Calculated properties

TaCu2 (I4/mmm) / optB88-vdW / DOS within ~0.2 eV of EF: 0.787 states/eV per atom / average Fermi velocity: 5.489 10⁵ m/s
ordered Zr0.25Ti0.75Si (Cm) / DFT-PBEsol / DOS within ~0.2 eV of EF: 0.381 states/eV per atom
Hf4 Sc1 Ti1 (Amm2) / WC / DOS within ~0.2 eV of EF: 0.771 states/eV per atom
AgCuAl4 (P4/mmm), on the lattice of AgCuGa4 / DFT-r2SCAN / DOS within ~0.2 eV of EF: 0.233 states/eV per atom
In1 Y4 Zn1 (P4/mmm), keeping the Y4AuZn lattice / OFR2 / DOS within ~0.2 eV of EF: 1.137 states/eV per atom
Ge1 Ru4 Ti1 Zn2 (P4/mmm) / DFT-r2SCAN / DOS within ~0.2 eV of EF: 0.874 states/eV per atom
Al3 Ir2 Rh1 Zr3 (P-62m) / DFT-PBEsol / DOS within ~0.2 eV of EF: 0.530 states/eV per atom
Bi1 In1 Mg1 (F-43m), at a pressure of 3 GPa / vdW-DF3-opt1 / DOS within ~0.2 eV of EF: 0.297 states/eV per atom / average Fermi velocity: 6.928 10⁵ m/s
Ti4WRu3 (I4/mmm) / r2SCAN-L / DOS within ~0.2 eV of EF: 0.762 states/eV per atom
Hf2 Mo2 V1 (R-3m), +3.6% axial strain along [11-20] at fixed cross-section / DFT-r2SCAN / DOS within ~0.2 eV of EF: 1.025 states/eV per atom / energy difference ΔE with respect to the unstrained lattice: 14.30 meV/atom / uniaxial stress (tension positive): 7.291 GPa
WCu2Ni (P4/mmm), on the lattice of WRu2Ni / DFT (LDA) / DOS within ~0.2 eV of EF: 1.801 states/eV per atom / average Fermi velocity: 1.770 10⁵ m/s / spin polarization near the Fermi level: -7.35 % / maximum local spin moment: 0.603 μ_B
ordered Zr0.25Ti0.75N (Pmmm) / DFT (LDA) / DOS within ~0.2 eV of EF: 0.392 states/eV per atom
Au2 La1 Sn2 (I4/mmm), keeping the LaAu2Ge2 lattice / DFT-HSE06 / DOS within ~0.2 eV of EF: 0.207 states/eV per atom
As2 La3 S1 (P-3m1) / DFT-PBEsol / DOS within ~0.2 eV of EF: 0.328 states/eV per atom / shear modulus (VRH average): 43.64 GPa / Hill Young's modulus EH: 110.0 GPa / C11: 133.0 GPa / C12: 41.25 GPa / C13: 57.39 GPa
Al1 Pd2 Ta1 (P4/mmm), -1% isotropic strain within the (001) plane / HISS+SOC / DOS within ~0.2 eV of EF: 0.448 states/eV per atom / average Fermi velocity: 6.594 10⁵ m/s / energy difference ΔE with respect to the unstrained lattice: 2.068 meV/atom / direction-averaged in-plane stress σip (positive for tension): -2.216 GPa
NaCl-type LaO, -3% isotropic strain within the (001) plane / DFT-HSE06 / DOS within ~0.2 eV of EF: 0.387 states/eV per atom / average Fermi velocity: 9.142 10⁵ m/s